DFT results

Within DFT (PBEsol), rhombohedral CdCl$_{6}$KRbSn in R3, No. 146 is found to have a volume of 29.2 Å³/atom.
Within DFT (PBEsol), BiGaF6 in R-3 is found to have a volume of 15.3 Å³/atom.
cubic ordered Mg$_{1.75}$Zn$_{0.25}$Sn in P$\bar{4}$3m, No. 215 was studied in PBEsol+D3(BJ), where its volume equals 24.1 Å³/atom.
trigonal ordered Sn$_{0.5}$Ge$_{1.5}$C in P3m1, No. 156 was studied in HSE06 hybrid DFT, where its density of states within about 0.2 eV of the Fermi level equals 0.101 states/eV per atom, its shear modulus (Hill average) equals 72.18 GPa, its Young's modulus (Hill average) equals 177.5 GPa, its elastic constant C11 equals 202.9 GPa, its elastic constant C12 equals 64.34 GPa and its elastic constant C13 equals 47.08 GPa.
rhombohedral ordered In$_{0.25}$Ga$_{0.75}$P$_{0.75}$Sb$_{0.25}$ in R3m, No. 160 was studied in DFT (PBEsol), where its volume equals 23.4 Å³/atom.
Within HISS, rhombohedral AlI$_{6}$In$_{2}$Rb in R3, No. 146 is found to have a volume of 44.9 Å³/atom.
orthorhombic CGe$_{3}$Sn$_{4}$ in Amm2, No. 38 was studied in DFT (PBEsol), where its density of states within about 0.4 eV of the Fermi level equals 0.310 states/eV per atom and its highest zone-centre vibration of the computed cell equals 469.5 cm⁻¹.
rhombohedral ordered In$_{0.25}$Ga$_{0.75}$N in R3m, No. 160 (+0.75% shear strain between [1-100] and [11-20]) was studied in GFN1-xTB (tight binding), where its energy relative to the unstrained cell equals 0.119 meV/atom and its shear stress equals 0.369 GPa.
Within DFT (PBEsol), GaAsS4 in I-4 (on the lattice of InAsS4) is found to have a lowest optical phonon at the zone centre (negative if imaginary) of 72.80 cm⁻¹, a mean electronic relative permittivity of 5.907, a long-wavelength refractive index (mean over directions) of 2.430 and a birefringence (extraordinary less ordinary index) of 0.115.
trigonal Al$_{5}$As$_{6}$In in P$\bar{3}$1m, No. 162 (-3% uniaxial strain along [1-100]) was studied in BEEF-vdW, where its volume equals 19.5 Å³/atom.
tetragonal Cu$_{2}$FePt in P4mm, No. 99 was studied in HSE06 hybrid DFT, where its calculated band gap equals 0.00 eV.
monoclinic GaGe$_{2}$In$_{2}$ScTe$_{6}$ in C2, No. 5 was studied in DFT (PBEsol), where its volume equals 27.4 Å³/atom.
orthorhombic AgAl$_{3}$Sc$_{2}$Se$_{8}$ in Imm2, No. 44 was studied in HSE06 hybrid DFT, where its density equals 4.642 g/cm³, its mean distance to the nearest neighbour equals 2.497 Å, its lattice constant a equals 7.641 Å, its lattice constant b equals 7.699 Å, its lattice constant c equals 11.07 Å and its mean distance from Sc to its 4 nearest neighbours equals 2.656 Å.
WMo2 in P-1 (+3% biaxial strain in the (010) plane, other dimensions held) was studied in DFT (PBEsol) (remark: without LO-TO splitting), where its highest zone-center phonon equals 236 cm-1.
Within LAK, NaSnP in P3m1 is found to have a volume of 26.6 Å³/atom.
tetragonal LaSiZn$_{3}$ in I4mm, No. 107 was studied in HISS+SOC, where its calculated band gap equals 0.00 eV.